formula & system & method & remark & ¹⁷O C_Q [MHz] \\
\hline
low-density non-crystalline InGaZnO4 (mass density 5.53 g/cm³) & O atom (bonded to 3 In and 1 Ga; to 4 In without the defect; 3.84 Å from the defect) at an O vacancy holding one H (charge -1; as H on metal; the missing O was bonded to 4 In; nearest metals In at 1.9 Å, In at 2.0 Å, In at 2.5 Å, In at 2.7 Å and Ga at 3.6 Å) & HSE06 on r2SCAN geometries & such values missed their lab check; a learned potential made the glass; metals trap two of the electrons, and in HSE06 such forms are almost never as stable as charge +1; includes a lasting rearrangement of the glass & 2.22 \\